DFT results

Compound; Space group; Method; Result
orthorhombic palladium bismuth antimonide Pd8Bi2Sb; No. 71; r2SCAN meta-GGA; "imaginary dielectric function ε2 (interband only) at 3 eV 11; imaginary dielectric function ε2 (interband only) at 5 eV 6.8"
tetragonal FeCo4Ni4 intermetallic; No. 139; r2SCAN meta-GGA; "imaginary dielectric function ε2 (interband only) at 3 eV 15; imaginary dielectric function ε2 (interband only) at 5 eV 4.3"
tetragonal MnRhPdAl intermetallic; No. 119; r2SCAN meta-GGA; "imaginary dielectric function ε2 (interband only) at 3 eV 13; imaginary dielectric function ε2 (interband only) at 5 eV 6.5"
tetragonal scandium rhodium silicide Sc3Rh5Si2; No. 127; r2SCAN meta-GGA; "imaginary dielectric function ε2 (interband only) at 0.5 eV 76; imaginary dielectric function ε2 (interband only) at 0.75 eV 41; imaginary dielectric function ε2 (interband only) at 1 eV 26; imaginary dielectric function ε2 (interband only) at 1.25 eV 19; imaginary dielectric function ε2 (interband only) at 1.5 eV 16; imaginary dielectric function ε2 (interband only) at 2 eV 13"
tetragonal yttrium palladium silicide YPd2Si2; No. 139; r2SCAN meta-GGA; "imaginary dielectric function ε2 (interband only) at 0.5 eV 35; imaginary dielectric function ε2 (interband only) at 0.75 eV 35; imaginary dielectric function ε2 (interband only) at 1 eV 30; imaginary dielectric function ε2 (interband only) at 1.25 eV 20; imaginary dielectric function ε2 (interband only) at 1.5 eV 14; imaginary dielectric function ε2 (interband only) at 2 eV 11"
cubic ScZrCoRu intermetallic; No. 216; r2SCAN meta-GGA; "imaginary dielectric function ε2 (interband only) at 3 eV 20; imaginary dielectric function ε2 (interband only) at 5 eV 14"
HfPdAu; P4/nmm; r2SCAN meta-GGA; "imaginary dielectric function ε2 (interband only) at 0.5 eV 22; imaginary dielectric function ε2 (interband only) at 0.75 eV 13; imaginary dielectric function ε2 (interband only) at 1 eV 9.4; imaginary dielectric function ε2 (interband only) at 1.25 eV 9.8; imaginary dielectric function ε2 (interband only) at 1.5 eV 8.5; imaginary dielectric function ε2 (interband only) at 2 eV 11"
tetragonal lanthanum yttrium rhodium silicide LaYRh4Si4; No. 123; r2SCAN meta-GGA; "imaginary dielectric function ε2 (interband only) at 0.5 eV 54; imaginary dielectric function ε2 (interband only) at 0.75 eV 42; imaginary dielectric function ε2 (interband only) at 1 eV 33; imaginary dielectric function ε2 (interband only) at 1.25 eV 23; imaginary dielectric function ε2 (interband only) at 1.5 eV 20; imaginary dielectric function ε2 (interband only) at 2 eV 15"
orthorhombic ScPt2In intermetallic; No. 63; r2SCAN meta-GGA; "imaginary dielectric function ε2 (interband only) at 0.5 eV 47; imaginary dielectric function ε2 (interband only) at 0.75 eV 49; imaginary dielectric function ε2 (interband only) at 1 eV 53; imaginary dielectric function ε2 (interband only) at 1.25 eV 32; imaginary dielectric function ε2 (interband only) at 1.5 eV 21; imaginary dielectric function ε2 (interband only) at 2 eV 11"
tetragonal La2Cu2AsO2Se; No. 99; r2SCAN meta-GGA; "imaginary dielectric function ε2 (interband only) at 0.5 eV 14; imaginary dielectric function ε2 (interband only) at 0.75 eV 7.5; imaginary dielectric function ε2 (interband only) at 1 eV 2.1; imaginary dielectric function ε2 (interband only) at 1.25 eV 2.5; imaginary dielectric function ε2 (interband only) at 1.5 eV 1.6; imaginary dielectric function ε2 (interband only) at 2 eV 0.94"
Ta2NiAl; P4mm; r2SCAN meta-GGA; "imaginary dielectric function ε2 (interband only) at 3 eV 15; imaginary dielectric function ε2 (interband only) at 5 eV 13"
trigonal LaSc2MgPt2 intermetallic; No. 164; r2SCAN meta-GGA; "imaginary dielectric function ε2 (interband only) at 3 eV 8.1; imaginary dielectric function ε2 (interband only) at 5 eV 7.8"
orthorhombic Ba3In3Ga8 intermetallic; No. 71; r2SCAN meta-GGA; "imaginary dielectric function ε2 (interband only) at 0.5 eV 99; imaginary dielectric function ε2 (interband only) at 0.75 eV 63; imaginary dielectric function ε2 (interband only) at 1 eV 45; imaginary dielectric function ε2 (interband only) at 1.25 eV 33; imaginary dielectric function ε2 (interband only) at 1.5 eV 28; imaginary dielectric function ε2 (interband only) at 2 eV 23"
triclinic CuAuZn6 intermetallic; No. 2; r2SCAN meta-GGA; "imaginary dielectric function ε2 (interband only) at 3 eV 17; imaginary dielectric function ε2 (interband only) at 5 eV 4.1"
tetragonal PdPtAuAl intermetallic; No. 99; r2SCAN meta-GGA; "imaginary dielectric function ε2 (interband only) at 0.5 eV 28; imaginary dielectric function ε2 (interband only) at 0.75 eV 28; imaginary dielectric function ε2 (interband only) at 1 eV 26; imaginary dielectric function ε2 (interband only) at 1.25 eV 23; imaginary dielectric function ε2 (interband only) at 1.5 eV 16; imaginary dielectric function ε2 (interband only) at 2 eV 12"
MgCu2-type CaAl2; -; r2SCAN meta-GGA; "imaginary dielectric function ε2 (interband only) at 3 eV 12; imaginary dielectric function ε2 (interband only) at 5 eV 4.6"
tetragonal BaYGa intermetallic; No. 129; r2SCAN meta-GGA; "imaginary dielectric function ε2 (interband only) at 3 eV 9.8; imaginary dielectric function ε2 (interband only) at 5 eV 4.8"
hexagonal francium zinc fluoride FrZn3F9; No. 191; r2SCAN meta-GGA; "imaginary dielectric function ε2 (interband only) at 0.5 eV 10; imaginary dielectric function ε2 (interband only) at 0.75 eV 3.0; imaginary dielectric function ε2 (interband only) at 1 eV 2.7; imaginary dielectric function ε2 (interband only) at 1.25 eV 1.3; imaginary dielectric function ε2 (interband only) at 1.5 eV 0.74; imaginary dielectric function ε2 (interband only) at 2 eV 0.99"
monoclinic Y6C2Te3S; No. 12; r2SCAN meta-GGA; "imaginary dielectric function ε2 (interband only) at 3 eV 6.3; imaginary dielectric function ε2 (interband only) at 5 eV 9.0"
Zr2TeSe2; C2/c; r2SCAN meta-GGA; "imaginary dielectric function ε2 (interband only) at 0.5 eV 21; imaginary dielectric function ε2 (interband only) at 0.75 eV 23; imaginary dielectric function ε2 (interband only) at 1 eV 18; imaginary dielectric function ε2 (interband only) at 1.25 eV 14; imaginary dielectric function ε2 (interband only) at 1.5 eV 9.4; imaginary dielectric function ε2 (interband only) at 2 eV 6.4"
Rh2TiGe; I4/mmm; r2SCAN meta-GGA; "imaginary dielectric function ε2 (interband only) at 0.5 eV 38; imaginary dielectric function ε2 (interband only) at 0.75 eV 26; imaginary dielectric function ε2 (interband only) at 1 eV 18; imaginary dielectric function ε2 (interband only) at 1.25 eV 23; imaginary dielectric function ε2 (interband only) at 1.5 eV 22; imaginary dielectric function ε2 (interband only) at 2 eV 25"
NiCu4Au5; P4/mmm; r2SCAN meta-GGA; "imaginary dielectric function ε2 (interband only) at 3 eV 7.6; imaginary dielectric function ε2 (interband only) at 5 eV 4.8"
tetragonal Ta2Nb3In intermetallic; No. 123; r2SCAN meta-GGA; "imaginary dielectric function ε2 (interband only) at 3 eV 14; imaginary dielectric function ε2 (interband only) at 5 eV 15"
Sc6In2BO; Fm-3m; r2SCAN meta-GGA; "imaginary dielectric function ε2 (interband only) at 3 eV 8.9; imaginary dielectric function ε2 (interband only) at 5 eV 9.2"